Calculated properties

| compound | symmetry | case | functional | K0 [GPa] | measured |
|---|---|---|---|---|---|
| CoNiAl4 | R-3m | - | PET-OMat-S (machine-learned potential) | 111 | - |
| SiGe | Pmma | - | PBEsol | 82 | - |
| LaBa2SbO6 | Fm-3m | - | MACE-MPA-0+D3(BJ) (machine-learned potential) | 122 | - |
| In4Se3S | P3m1 | - | PET-OMat-S+D3(BJ) (machine-learned potential) | 27 | - |
| NiAs-type NbS | P63/mmc | - | PBE | 163 | - |
| InNi2Sb | Pmma | - | PET-OMat-S (machine-learned potential) | 104 | - |
| cubic SrSnO3 | Pm-3m | - | PBE | 142 | - |
| InAg2Mg | Fm-3m | - | vdW-DF-C09 | 80 | - |
| In2AlGa3N6 | P31m | - | PBEsol | 169 | - |
| Mo | Im-3m | - | r2SCAN | 274 | bulk modulus 272.5 GPa (300 K) |
| Cd3STe2 | P3m1 | - | PET-OMAD-S+D3(BJ) (machine-learned potential) | 50 | - |
| GaInS2 | P-6m2 | - | MACE-MPA-0+D3(BJ) (machine-learned potential) | 24 | - |
| TiZr6HfN8 | P2/m | - | SevenNet-l3i5 (machine-learned potential) | 243 | - |
| NbHf5N6 | P2/m | - | PET-OMat-S (machine-learned potential) | 256 | - |
| spinel cadmium aluminum selenide | - | - | r2SCAN | 72 | CdAl2Se4 (tetragonal, chalcopyrite type, I-4): bulk modulus 52.1 GPa (Birch-Murnaghan fit) |
| cubic perovskite yttrium orthoaluminate | - | - | PBEsol | 216 | YAlO3 (GdFeO3-type perovskite, Pnma): bulk modulus 192 GPa (isothermal, from high-pressure compression) |
| NbSiC2 | P3m1 | - | PET-OMat-S (machine-learned potential) | 190 | - |
| Al4GaInSb6 | P3m1 | - | PBE | 46 | - |
| LiAg2 | P2/m | - | LDA | 66 | - |
| ZrAl2SrO6 | P4/mmm | - | rigid-ion Morse (force field) | 206 | - |
| cinnabar (HgS) | P3221 | - | PET-MAD-S 1.6+D3(BJ) (machine-learned potential) | 28 | bulk modulus 19.4 GPa (α (cinnabar), 298 K) |
| FeO | Fm-3m | - | PBEsol | 211 | bulk modulus 153 GPa (wüstite, 298 K, isothermal, K' fixed at 4) |
| WMoB2 | I41md | - | MACE-MPA-0 (machine-learned potential) | 398 | - |
| CsCl-type LaIn | Pm-3m | - | LDA | 59 | - |
| rock-salt lanthanum arsenide | - | - | SevenNet-0 (machine-learned potential) | 63 | bulk modulus 92 GPa |
| PtSnS4 | P-3m1 | - | rVV10 | 45 | - |
| cadmium telluride | - | - | LAK | 36 | bulk modulus 42 GPa (zincblende) |
| diamond cubic Si | Fd-3m | at 1.5 GPa | Tersoff (force field) | 104 | Si (Fd-3m) at ambient pressure: bulk modulus 98 GPa (isothermal) |
| Pd2SrAsGe | I4mm | - | PET-MAD-S 1.6 (machine-learned potential) | 81 | - |
| Zr2Hf3C4N | Cm | - | PET-OMat-S (machine-learned potential) | 233 | - |
| KOs2S6 | Fd-3m | - | PET-OMat-S (machine-learned potential) | 53 | - |
| CoZnO2 | P-4m2 | - | rigid-ion Morse (force field) | 134 | - |